DFT results

Calculations on tetragonal LaZnAl₂Ga (space group I4mm) (same cell size and shape as LaZnAl₂Si) with optB86b-vdW (remark: doubtful) yield a density of states within about 0.2 eV of the Fermi level of 0.307 states/eV per atom. With rVV10, we obtain for tetragonal PuNTe (space group P4/nmm) a density of states within about 0.2 eV of the Fermi level of 1.274 states/eV per atom, a spin polarisation near the Fermi level of 64.69 % and a largest spin moment on one atom of 4.069 μB. With rMS-RPBEl, we obtain for monoclinic Rh₅Ge (space group C2/m) a density of states within about 0.2 eV of the Fermi level of 1.114 states/eV per atom. Calculations on hexagonal NbTe (space group P6₃/mmc) (ε_biax = +1% in the (112̄0) plane) with PBEsol yield a density of states within about 0.2 eV of the Fermi level of 0.514 states/eV per atom, a mean Fermi velocity of 3.774 10⁵ m/s, an energy relative to the unstrained cell of 2.508 meV/atom and a mean in-plane stress, positive in tension of 1.766 GPa. Calculations on A15 V₃Co (+3% [110] uniaxial strain) with PBEsol (remark: doubtful: the average over energy may be far from the value at the Fermi level itself, and can even change the other way) yield a density of states within about 0.2 eV of the Fermi level of 0.798 states/eV per atom. Calculations on hexagonal CoNi₃ (space group P6̄m2) (ε_biax = +1% in the (0001) plane) with HSE06 (remark: doubtful: the average over energy may be far from the value at the Fermi level itself, and can even change the other way) yield a density of states within about 0.2 eV of the Fermi level of 0.464 states/eV per atom. Calculations on trigonal Au₃AgIn₂ (space group P3m1) with v2-sregTM yield a density of states within about 0.2 eV of the Fermi level of 0.318 states/eV per atom. Calculations on A15 Ti3Ir (space group Pm-3n) with WC (remark: doubtful: the cells may differ in a second way, such as a distortion that only some of them made, so their differences needn't come from the stated change) yield a density of states within about 0.2 eV of the Fermi level of 1.386 states/eV per atom. Calculations on cubic TbPtP (space group F4̄3m) with r2SCAN yield a density of states within about 0.2 eV of the Fermi level of 0.009 states/eV per atom, a shear modulus (Hill average) of 7.51 GPa, a Young's modulus (Hill average) of 22.11 GPa, an elastic constant C11 of 163.2 GPa, an elastic constant C12 of 115.8 GPa and an elastic constant C44 of 2.57 GPa. With HSE06, we obtain for cubic Lu₃PbC (space group Pm3̄m) (same cell size and shape as Lu₃SnC) a density of states within about 0.2 eV of the Fermi level of 0.343 states/eV per atom. With LDA, we obtain for orthorhombic Zn₂InSb₂ (space group Fmm2) a density of states within about 0.2 eV of the Fermi level of 0.328 states/eV per atom. Calculations on Zr4PdSi4 (space group C2/m) with OFR2 yield a density of states within about 0.2 eV of the Fermi level of 0.547 states/eV per atom.